Simulation summary

## ordered GaP₀.₂₅As₀.₅Sb₀.₂₅ in Pm, neutral vacant Sb site, simulation box of 32 atoms
HSE12s results
remark: doubtful
total magnetic moment per cell: 1 μB

## ordered AlP₀.₄Sb₀.₆ in I4̄m2, neutral vacant Al site (site 2 of 3), simulation box of 50 atoms
v2-sregTM results
total magnetic moment per cell: 1.086 μB
maximum site-projected spin moment: 0.072 μB

## AlAs₆B₃Ga₂ in Cm, neutral B self-interstitial, simulation box of 48 atoms
r2SCAN meta-GGA results
total magnetic moment per cell: 0.997 μB
maximum site-projected spin moment: 0.180 μB

## Mn₂CoAl intermetallic in F4̄3m, Au substituting for Al, 1/8 substitution
DFT-LDA results
remark: doubtful: the moment doesn't fit the electron count, so bands are partly filled on this k-mesh
total magnetic moment per cell: 52.95 μB
maximum site-projected spin moment: 2.943 μB

## hexagonal diamond Si in P63/mmc, V substituting for Si, 1 in 36
MS-B86bl results
remark: doubtful: the moment doesn't fit the electron count, so bands are partly filled on this k-mesh
total magnetic moment per cell: 1.148 μB
maximum site-projected spin moment: 1.280 μB

## Al₂As₄BGa in R3m, neutral As-on-Al antisite (site 2 of 2), simulation box of 32 atoms
r2SCAN meta-GGA results
remark: doubtful
total magnetic moment per cell: 0.222 μB
maximum site-projected spin moment: 0.052 μB

## Ti3Co2 in P4/mmm, Ni substituting for Co (13-fold site), 1 in 16
DFT (PBEsol) results
remark: doubtful
total magnetic moment per cell: 7.729 μB

## rubidium chloride (RbCl₃) in P1̄, Se substituting for Cl (site 2 of 3), 1/18 substitution
HLE16 results
total magnetic moment per cell: 1.002 μB
maximum site-projected spin moment: 0.588 μB

## vanadium aluminum chloride (VAl₂Cl₈) in C2/c, neutral vanadium self-interstitial, simulation box of 44 atoms
r2SCAN+D3(BJ) results
total magnetic moment per cell: 11 μB
maximum site-projected spin moment: 2.607 μB

## VPt₉Pd₂ intermetallic in P4/mmm, Au substituting for Pt (site 4 of 4), 1/36 substitution
DFT (PBEsol) results
remark: doubtful
total magnetic moment per cell: 1.341 μB

## As₃Ga₅InN₃ in P3m1, Si substituting for N (site 1 of 3), 1/12 substitution
HSE06 hybrid DFT results
remark: doubtful
total magnetic moment per cell: 0.500 μB
maximum site-projected spin moment: 0.070 μB

## delafossite AgInO₂, Ca substituting for In, 1/7 substitution
DFT (PBEsol) results
remark: doubtful: the moment doesn't fit the electron count, so bands are partly filled on this k-mesh
total magnetic moment per cell: 0.768 μB
maximum site-projected spin moment: 0.057 μB

## strontium lanthanum ruthenium oxide (SrLa₂RuO₆) in R3̄, neutral vacant La site, simulation box of 30 atoms
N12 results
remark: doubtful: the moment doesn't fit the electron count, so bands are partly filled on this k-mesh
total magnetic moment per cell: 3.838 μB
maximum site-projected spin moment: 1.850 μB

## yttrium scandium indium nitride (YSc₄In₃N₈) in P2/m, neutral vacant In site (site 2 of 2), simulation box of 32 atoms
HLE16 results
remark: doubtful
total magnetic moment per cell: 3.001 μB

## LaCo2SiP in I4mm, neutral O interstitial, 25-atom cell
HSE03 results
total magnetic moment per cell: 9.947 μB
maximum site-projected spin moment: 1.424 μB

## Al₆C₃N₂ in R3̄m, Bi substituting for Al (next to 3 C), 1/18 substitution
DFT-LDA results
total magnetic moment per cell: 0.000 μB
maximum site-projected spin moment: 0.000 μB